DFT results

Task: estimate the r2SCAN result for Sc4Hf6Ni9 [P-1].
Answer: density ρ 9.48 g/cc, formation energy ΔEcp relative to the most competing phases 95 meV atom⁻¹, atomisation energy per atom 5.43 eV atom⁻¹ and density of states at the Fermi level 0.72 per eV per atom

Q: What does HSEsol give for orthorhombic LiSi₂Sb₃ [Imm2, orthorhombic]?
A: The density ρ is 4.39 g/cc and the formation energy ΔEcp relative to the most competing phases is 188 meV atom⁻¹.

Task: estimate the r²SCAN+rVV10 result for tetragonal CrAlLaS₄ [I-4, tetragonal].
Answer: density ρ 3.71 g/cc, formation energy ΔEcp relative to the most competing phases 37 meV atom⁻¹ and atomisation energy per atom 5.04 eV atom⁻¹

Q: What does r2SCAN give for MgBe2S4 [Pnnm]?
A: The density ρ is 2.45 g/cc, the formation energy ΔEcp relative to the most competing phases is 48 meV atom⁻¹ and the atomisation energy per atom is 4.15 eV atom⁻¹.

Task: estimate the r2SCAN result for rhombohedral Al₂MgP₂ [R-3m, rhombohedral].
Answer: density ρ 2.38 g/cc, formation energy ΔEcp relative to the most competing phases 112 meV atom⁻¹ and atomisation energy per atom 3.69 eV atom⁻¹

Q: What does r²SCAN+rVV10 give for orthorhombic EuLiF₃ [Pnma, orthorhombic]?
A: The density ρ is 6.28 g/cc, the formation energy ΔEcp relative to the most competing phases is 17 meV atom⁻¹ and the atomisation energy per atom is 5.08 eV atom⁻¹.

Task: estimate the r2SCAN result for cubic NiFeP [F-43m, cubic] (NSP calculation).
Answer: density ρ 7.09 g/cc, atomisation energy per atom 4.59 eV atom⁻¹ and density of states at the Fermi level 0.573 per eV per atom

Q: What does r²SCAN+rVV10 give for tetragonal Mn₄RbAsSe₃ [I4mm, tetragonal]?
A: The density ρ is 4.79 g/cc, the formation energy ΔEcp relative to the most competing phases is 74 meV atom⁻¹, the atomisation energy per atom is 3.72 eV atom⁻¹ and the density of states at the Fermi level is 0.15 per eV per atom.

Q: What does PBE give for hexagonal V₃Si [P6₃/mmc, hexagonal]?
A: The density ρ is 5.67 g/cc, the formation energy ΔEcp relative to the most competing phases is 176 meV atom⁻¹, the atomisation energy per atom is 5.47 eV atom⁻¹ and the density of states at the Fermi level is 1.28 per eV per atom.
As measured, V3Si (Pm-3n) has a density of 5.74 g/cm³ (specific gravity).

Q: What does r2SCAN give for NaMnO4 [I41/a] (no spin)?
A: The density ρ is 3.05 g/cc and the atomisation energy per atom is 4.08 eV atom⁻¹.

Q: What does r2SCAN give for orthorhombic Al₂SrS₄ [Fdd2, orthorhombic]?
A: The density ρ is 2.71 g/cc, the formation energy ΔEcp relative to the most competing phases is 42 meV atom⁻¹ and the atomisation energy per atom is 4.63 eV atom⁻¹.

Task: estimate the r2SCAN result for orthorhombic ordered Cs₀.₇₅Rb₀.₂₅Pb [Cmcm, orthorhombic].
Answer: density ρ 5.30 g/cc, formation energy ΔEcp relative to the most competing phases 47 meV atom⁻¹ and atomisation energy per atom 2.11 eV atom⁻¹

Q: What does r²SCAN+U+rVV10 give for monoclinic Co₂Cl₅ [C2/m, monoclinic]?
A: The density ρ is 3.35 g/cc and the formation energy ΔEcp relative to the most competing phases is 77 meV atom⁻¹.

Task: estimate the PBE result for monoclinic Hf₂GeO₆ [C2/c, monoclinic].
Answer: density ρ 8.38 g/cc, formation energy ΔEcp relative to the most competing phases 101 meV atom⁻¹ and atomisation energy per atom 6.67 eV atom⁻¹

Task: estimate the r2SCAN result for orthorhombic MgYbSi [Pnma, orthorhombic].
Answer: density ρ 5.73 g/cc, formation energy ΔEcp relative to the most competing phases 13 meV atom⁻¹, atomisation energy per atom 3.33 eV atom⁻¹ and density of states at the Fermi level 0.74 per eV per atom

Q: What does PBE give for Li2SnF6 [C2/m]?
A: The density ρ is 2.78 g/cc, the formation energy ΔEcp relative to the most competing phases is -117 meV atom⁻¹ and the atomisation energy per atom is 4.22 eV atom⁻¹.

Q: What does r2SCAN give for monoclinic La₇K₄Cl₂₅ [P2₁/m, monoclinic]?
A: The density ρ is 3.46 g/cc, the formation energy ΔEcp relative to the most competing phases is 2 meV atom⁻¹ and the atomisation energy per atom is 4.45 eV atom⁻¹.

Task: estimate the r2SCAN result for orthorhombic MnRbI₃ [Imma, orthorhombic].
Answer: density ρ 4.53 g/cc, formation energy ΔEcp relative to the most competing phases 50 meV atom⁻¹ and atomisation energy per atom 2.70 eV atom⁻¹

Q: What does r2SCAN give for cubic Pa₃Sb₄ [I-43d, cubic]?
A: The density ρ is 10.04 g/cc, the formation energy ΔEcp relative to the most competing phases is -48 meV atom⁻¹, the atomisation energy per atom is 4.85 eV atom⁻¹ and the density of states at the Fermi level is 1.42 per eV per atom.

Task: estimate the PBE result for monoclinic CrAsO₄ [P2₁/c, monoclinic].
Answer: density ρ 5.36 g/cc, formation energy ΔEcp relative to the most competing phases 50 meV atom⁻¹ and atomisation energy per atom 4.75 eV atom⁻¹

Task: estimate the r2SCAN result for orthorhombic IrRhFe [Cmcm, orthorhombic].
Answer: density ρ 14.37 g/cc, atomisation energy per atom 5.84 eV atom⁻¹ and density of states at the Fermi level 0.786 per eV per atom

Q: What does r²SCAN+U give for tetragonal TcVPb₂O₆ [P4/nbm, tetragonal]?
A: The density ρ is 8.96 g/cc and the formation energy ΔEcp relative to the most competing phases is 51 meV atom⁻¹.

Task: estimate the r²SCAN+rVV10 result for Sc2Cl3 [C2/m].
Answer: density ρ 2.93 g/cc, formation energy ΔEcp relative to the most competing phases -8 meV atom⁻¹ and atomisation energy per atom 4.55 eV atom⁻¹

Q: What does r2SCAN give for hexagonal Be₃N₂ [P6₃/mmc, hexagonal]?
A: The density ρ is 2.70 g/cc, the formation energy ΔEcp relative to the most competing phases is 31 meV atom⁻¹ and the atomisation energy per atom is 5.38 eV atom⁻¹.
Experiment gives Be3N2 (P63/mmc) a density of 2.71 g/cm³ (β, hexagonal, theoretical density).

Task: estimate the r²SCAN+U result for orthorhombic CoO [C222₁, orthorhombic].
Answer: density ρ 6.42 g/cc
In the lab, CoO (halite, Fm-3m) shows a density of 6.45 g/cm³ (calculated from molar volume).

Task: estimate the r2SCAN result for β-BeLi₂SiO₄.
Answer: density ρ 2.72 g/cc, formation energy ΔEcp relative to the most competing phases -36 meV atom⁻¹ and atomisation energy per atom 5.70 eV atom⁻¹
In experiments on it, the density is 2.688 g/cm³ (liberite).

Task: estimate the r2SCAN result for tetragonal Ru₄LaB₄ [P4₂/n, tetragonal].
Answer: density ρ 8.54 g/cc, formation energy ΔEcp relative to the most competing phases 10 meV atom⁻¹, atomisation energy per atom 6.51 eV atom⁻¹ and density of states at the Fermi level 0.72 per eV per atom

Task: estimate the r2SCAN result for hexagonal PaHO₂ [P6₃/mmc, hexagonal].
Answer: density ρ 10.48 g/cc

Q: What does r2SCAN give for tetragonal Be₂TaSi₂ [I4/mmm, tetragonal]?
A: The density ρ is 6.65 g/cc, the formation energy ΔEcp relative to the most competing phases is 522 meV atom⁻¹, the atomisation energy per atom is 4.75 eV atom⁻¹ and the density of states at the Fermi level is 0.45 per eV per atom.

Task: estimate the r2SCAN result for Na5NiO2S [P4/mmm].
Answer: density ρ 2.39 g/cc, formation energy ΔEcp relative to the most competing phases 19 meV atom⁻¹ and atomisation energy per atom 3.32 eV atom⁻¹

Q: What does r²SCAN+U give for Ca2Mn2O5 [Pbam]?
A: The density ρ is 4.35 g/cc.

Q: What does r2SCAN give for orthorhombic Co₆HfLaB₄ [Pmmm, orthorhombic]?
A: The density ρ is 9.19 g/cc, the formation energy ΔEcp relative to the most competing phases is 86 meV atom⁻¹, the atomisation energy per atom is 5.65 eV atom⁻¹ and the density of states at the Fermi level is 0.25 per eV per atom.